{"compound": "gallium nitride", "space_group": "P6₃mc, no. 186", "system": "Ge replacing Ga at a mixed edge–screw threading dislocation with an a+c Burgers vector, Burgers vector b = 1/3⟨11-23⟩, ξ ∥ [0001], glide plane (11̄00), most stable core structure found, defect spacing of 10.4 Å along the dislocation line", "method": "r2SCAN meta-GGA", "Ge nearest-neighbour distance at the dislocation core (q = +1) [Å]": 1.82, "net atomic charge of Ge at the dislocation core from Löwdin population analysis, charge state +1 [e]": 1.26, "distance from the dislocation core center to the most stable site, q = +1 [Å]": 2.2, "Voronoi excess volume, before segregation, of its most favourable core site at charge +1 [%]": 1.9}
{"compound": "tungsten", "space_group": "Im3̄m, no. 229", "system": "substitutional Ge on the W site at the 1/2⟨111⟩ 71° mixed dislocation, 1/2⟨111⟩(110) slip system, dislocation line along ⟨111⟩, one defect every 8.2 Å along the dislocation", "method": "DFT (PBEsol)", "dNN(Ge) at the dislocation core [Å]": 2.47, "net charge of Ge at the dislocation core from Löwdin population analysis [e]": -0.41, "core-centre distance of the minimum-energy site [Å]": 1.2, "excess Voronoi volume of its most stable site in the clean dislocation core [%]": -3.1}